Simulation summary

According to r2SCAN+rVV10, non-crystalline GeSiSe (atomic ratio Ge:Si:Se = 37:18:45) (remark: a learned potential made the glass) has a phonon heat capacity C$_{v}$(100 K) in the harmonic approximation of 0.225 J/(g K), a phonon heat capacity C$_{v}$(150 K) in the harmonic approximation of 0.279 J/(g K), a phonon heat capacity C$_{v}$(200 K) in the harmonic approximation of 0.310 J/(g K), a phonon heat capacity C$_{v}$(250 K) in the harmonic approximation of 0.328 J/(g K), a phonon heat capacity C$_{v}$(300 K) in the harmonic approximation of 0.339 J/(g K) and a phonon heat capacity C$_{v}$(400 K) in the harmonic approximation of 0.352 J/(g K).
According to r2SCAN+rVV10, amorphous Si95B5 oxide (remark: a learned potential made the glass) has a phonon heat capacity C$_{v}$(100 K) in the harmonic approximation of 0.259 J/(g K), a phonon heat capacity C$_{v}$(150 K) in the harmonic approximation of 0.408 J/(g K), a phonon heat capacity C$_{v}$(200 K) in the harmonic approximation of 0.535 J/(g K), a phonon heat capacity C$_{v}$(250 K) in the harmonic approximation of 0.643 J/(g K), a phonon heat capacity C$_{v}$(300 K) in the harmonic approximation of 0.735 J/(g K) and a phonon heat capacity C$_{v}$(400 K) in the harmonic approximation of 0.878 J/(g K).
At the DFT-r2SCAN level, a-WSi (atomic ratio W:Si = 65:35) (remark: a learned potential made the glass) shows a phonon heat capacity C$_{v}$(500 K) in the harmonic approximation of 0.186 J/(g K) and a phonon heat capacity C$_{v}$(600 K) in the harmonic approximation of 0.188 J/(g K).
According to DFT-r2SCAN, amorphous Zr63Ti37 (remark: a learned potential made the glass; some cells are partly ordered) has a phonon heat capacity C$_{v}$(100 K) in the harmonic approximation of 0.231 J/(g K), a phonon heat capacity C$_{v}$(150 K) in the harmonic approximation of 0.278 J/(g K), a phonon heat capacity C$_{v}$(200 K) in the harmonic approximation of 0.300 J/(g K), a phonon heat capacity C$_{v}$(250 K) in the harmonic approximation of 0.310 J/(g K), a phonon heat capacity C$_{v}$(300 K) in the harmonic approximation of 0.317 J/(g K) and a phonon heat capacity C$_{v}$(400 K) in the harmonic approximation of 0.323 J/(g K).
At the r2SCAN+rVV10 level, non-crystalline La$_{21.1}$Nb$_{13.5}$O$_{65.4}$ (remark: a learned potential made the glass) shows a phonon heat capacity C$_{v}$(500 K) in the harmonic approximation of 0.434 J/(g K) and a phonon heat capacity C$_{v}$(600 K) in the harmonic approximation of 0.446 J/(g K).
According to r2SCAN+rVV10, amorphous Ta56Ti37Nb7 oxide (remark: a learned potential made the glass) has a phonon heat capacity C$_{v}$(100 K) in the harmonic approximation of 0.152 J/(g K), a phonon heat capacity C$_{v}$(150 K) in the harmonic approximation of 0.229 J/(g K), a phonon heat capacity C$_{v}$(200 K) in the harmonic approximation of 0.291 J/(g K), a phonon heat capacity C$_{v}$(250 K) in the harmonic approximation of 0.337 J/(g K), a phonon heat capacity C$_{v}$(300 K) in the harmonic approximation of 0.372 J/(g K) and a phonon heat capacity C$_{v}$(400 K) in the harmonic approximation of 0.419 J/(g K).
According to r2SCAN+rVV10, non-crystalline SiBC:H (30 at.% Si, 6 at.% B, 50 at.% C and 14 at.% H, 2.181 g/cm3) (remark: a learned potential made the glass) has a phonon heat capacity C$_{v}$(100 K) in the harmonic approximation of 0.179 J/(g K), a phonon heat capacity C$_{v}$(150 K) in the harmonic approximation of 0.357 J/(g K), a phonon heat capacity C$_{v}$(200 K) in the harmonic approximation of 0.533 J/(g K), a phonon heat capacity C$_{v}$(250 K) in the harmonic approximation of 0.692 J/(g K), a phonon heat capacity C$_{v}$(300 K) in the harmonic approximation of 0.830 J/(g K) and a phonon heat capacity C$_{v}$(400 K) in the harmonic approximation of 1.04 J/(g K).
According to r2SCAN+rVV10, non-crystalline Ta$_{25.3}$Te$_{3.8}$O$_{70.9}$ (remark: a learned potential made the glass) has a phonon heat capacity C$_{v}$(500 K) in the harmonic approximation of 0.354 J/(g K) and a phonon heat capacity C$_{v}$(600 K) in the harmonic approximation of 0.367 J/(g K).
At the r2SCAN+rVV10 level, non-crystalline Si$_{18.6}$Ge$_{9.3}$Al$_{6.5}$O$_{65.6}$ (remark: a learned potential made the glass; the cells have voids) shows a phonon heat capacity C$_{v}$(500 K) in the harmonic approximation of 0.831 J/(g K) and a phonon heat capacity C$_{v}$(600 K) in the harmonic approximation of 0.879 J/(g K).
According to r2SCAN+rVV10, non-crystalline SiC:H (14 at.% Si, 65 at.% C and 21 at.% H, 1.864 g/cm3) (remark: a learned potential made the glass) has a phonon heat capacity C$_{v}$(500 K) in the harmonic approximation of 1.30 J/(g K) and a phonon heat capacity C$_{v}$(600 K) in the harmonic approximation of 1.44 J/(g K).
According to r2SCAN+rVV10, non-crystalline Si$_{33.2}$Mg$_{9.9}$O$_{18.2}$N$_{38.7}$ (remark: a learned potential made the glass) has a phonon heat capacity C$_{v}$(500 K) in the harmonic approximation of 0.984 J/(g K) and a phonon heat capacity C$_{v}$(600 K) in the harmonic approximation of 1.05 J/(g K).
According to DFT-r2SCAN, amorphous Co60P20Zr15B5 (remark: a learned potential made the glass) has a phonon heat capacity C$_{v}$(500 K) in the harmonic approximation of 0.427 J/(g K) and a phonon heat capacity C$_{v}$(600 K) in the harmonic approximation of 0.433 J/(g K).